r2SCAN run on orthorhombic BaAg₂BiF₈ in Pmn2₁ finished: DOS at the Fermi level (SOC included) = 0.59 per eV per atom
r2SCAN run on tetragonal Ba₂RhPd₃Ge₄ in P4̄m2 finished: ħω_p (intraband, unscreened) = 4.37 eV, lowest unscreened intraband plasma energy over electric-field directions = 2.57 eV, lowest volume plasmon energy E_p = 12.27 eV, plasmonic figure of merit −ε′/ε″ at 633 nm = 0.63, solar absorptance of an opaque sample = 39 %, luminous transmittance T_lum for a 10 nm thin film = 39 %
r2SCAN run on tetragonal Ca₂ScRh₅Ge₂ in P4/mbm finished: mean atoms-in-molecules (AIM) charge on Ca = 1.36 e, mean atoms-in-molecules (AIM) charge on Sc = 1.58 e, mean atoms-in-molecules (AIM) charge on Rh = -0.93 e, mean atoms-in-molecules (AIM) charge on Ge = 0.18 e
r2SCAN+rVV10 run on C10H14N8NiO2 in C2/m finished: mean atoms-in-molecules (AIM) charge on Ni = 1.39 e, mean atoms-in-molecules (AIM) charge on C = 1.13 e, mean atoms-in-molecules (AIM) charge on O = -1.23 e, mean atoms-in-molecules (AIM) charge on N = -1.40 e, mean atoms-in-molecules (AIM) charge on H = 0.07 e
r2SCAN+rVV10 shifted to the HSE06 gap run on Tl2GeSe2S in C2/m finished: refractive index at 589 nm for light polarized along b = 3.10, 589 nm refractive index for polarization 21° off the c-axis = 3.40, RI at 589 nm (vibration direction 53° from a) = 3.75
r2SCAN run on orthorhombic Sc₄TaN₅ in Immm finished: 450 nm reflectance = 14 %, 550 nm reflectance = 21 %, 633 nm reflectance = 52 %, 650 nm reflectance = 59 %
r2SCAN run on tetragonal Yb₂AlSbO₆ in I4/m finished: magnetization M = 0.02 μ_B/atom
r2SCAN run on monoclinic Co₃Ni in P2₁/m (remark: metallic, and in good metals electrons carry most of the heat) finished: Pugh ratio (K/G) = 2.11, P-wave velocity V_P = 6.35 km/s, shear sound velocity = 3.42 km/s, average sound speed v_avg = 3.82 km/s, Debye temperature T_D = 517 K, minimum lattice thermal conductivity = 1.5 W m⁻¹ K⁻¹